First-principles data

Compound; System; Functional; Remark; log₁₀ of the uptake selectivity ratio, oxidized Mo over HfO₂, at 250 °C
amorphous MoO₃ slab model of molybdenum native oxide with 4.1 OH/nm² compared to an amorphous HfO₂ slab with 6.7 OH/nm²; "initial uptake of MoO2Cl2 after the inhibitor 3-hexyne (100 Pa; a layer with a one-molecule gap in each cell wherever it stays), precursor pressure of 10 Pa"; transition-state theory on optB88-vdW//r2SCAN+rVV10 (no better than guessing on published processes); "r2SCAN+rVV10 missed its lab check on sticking probabilities; first steps on ideal surfaces, not a film's selectivity; one patch of a glass that a learned potential made; this approach missed its lab check on selectivity; uptake on oxidised Mo is rough"; -4.7